Computed values

DFT-LDA run on Pt2BaP3 [P21/c], Pd incorporated on the Pt sublattice (Pd_Pt) (site 1 of 3), 1 in every 8 substituted (remark: doubtful: it includes the strain energy of another functional's geometry) finished: energy of substitution = 0.4 eV
PET-OMat-S (machine-learned potential) run on Hf2TiPd2Ni2Sb4 [P1], Co substituting for Ni (site 1 of 2), 1 in 6 finished: energy of substitution = 0.2 eV
r²SCAN+D3(BJ) run on SnHf3O8 [P2], S incorporated on the O sublattice (S_O) (site 1 of 4), 1 in every 16 substituted (remark: doubtful: it includes the strain energy of another functional's geometry) finished: energy of substitution = 4.9 eV
GGA-PBEsol run on Co8MoWTa2 [P3m1], Sc incorporated on the Ta sublattice (Sc_Ta) (next to 12 Co, 3 Ta and 1 W), 1 in every 6 substituted finished: energy of substitution = 0.2 eV
r²SCAN+D3(BJ) run on SbAsTe3 [C2/m], Pb incorporated on the Sb sublattice (Pb_Sb), 1 in every 6 substituted finished: energy of substitution = -0.2 eV
HSE run on AlGaPd2Mg4 [P-6m2], Au incorporated on the Pd sublattice (Au_Pd) (next to 3 Al and 8 Mg), 1 in every 8 substituted (remark: doubtful) finished: energy of substitution = 0.6 eV
HSE run on wolframite-type TaScO4, Sn incorporated on the Sc sublattice (Sn_Sc), 1 in every 4 substituted finished: energy of substitution = 7.4 eV
SevenNet-l3i5+D3(BJ) (machine-learned potential) run on YAcCs2S4 [P2/m], Br incorporated on the S sublattice (Br_S) (next to 2 Ac and 1 Y), 1 in every 16 substituted finished: energy of substitution = -0.5 eV
rSCAN run on Cr2Se2ClI [Pmm2], Br incorporated on the I sublattice (Br_I), 1 in every 4 substituted (remark: doubtful: it includes the strain energy of another functional's geometry) finished: energy of substitution = -0.6 eV
HSE run on Y6PAs5 [C2/m], Ba substituting for Y (site 1 of 2), 1 in 18 finished: energy of substitution = 2.7 eV
AM05 run on FeNaCs2Cl6 [I4/mmm], Br incorporated on the Cl sublattice (Br_Cl), 1 in every 18 substituted (remark: doubtful: it includes the strain energy of another functional's geometry) finished: energy of substitution = 0.4 eV
GGA-PBEsol run on AlYMg [P31m], Sn incorporated on the Al sublattice (Sn_Al) (next to 3 Mg and 6 Y), 1 in every 9 substituted finished: energy of substitution = -1.0 eV
HSE run on InCuLu [P31m], Ca incorporated on the Lu sublattice (Ca_Lu), 1 in every 9 substituted finished: energy of substitution = 0.5 eV
HSE run on Ta2RuSi2 [C2/m], Al substituting for Si, 1 in 12 (remark: doubtful: it includes the strain energy of another functional's geometry) finished: energy of substitution = 0.9 eV
MACE-MPA-0 (machine-learned potential) run on Nb6VPd [I4/mmm], Cu substituting for Pd, 1 in 4 finished: energy of substitution = 1.0 eV
GGA-PBEsol run on InAl3PAs3 [Pmm2], Pb substituting for In, 1 in 4 finished: energy of substitution = 1.4 eV